Calculated properties

| Compound | Functional | Remark | Allen-Feldman thermal conductivity (600 K) [W/(m K)] |
|---|---|---|---|
| amorphous Ge31Te50Se19 | r²SCAN+rVV10 | a learned potential made the glass; this method failed its lab check; its conductivities tend to be low | 0.131 |